monoclinic Pd5Si2F2 (P2_1) / r2SCAN / volume 15.8 Å³/atom
MnWO4(SeO3) (P21/c) / r2SCAN+U+rVV10 / volume 11.9 Å³/atom
orthorhombic CdCuAg2Cs4F12 (Pmmm) / r2SCAN+U+rVV10 / volume 16.8 Å³/atom
monoclinic Sn3InSb (C2/m) / r2SCAN+rVV10 / volume 35.1 Å³/atom
triclinic Al3Mn5K3SbO18 (P1) / r2SCAN+rVV10 / volume 13.7 Å³/atom
TaRhZn (P4/nmm) / r2SCAN / volume 15.1 Å³/atom
Ga7C (P-1) / r2SCAN / volume 18.6 Å³/atom
monoclinic Ga2MgO2 (Cm) / r2SCAN / volume 12.7 Å³/atom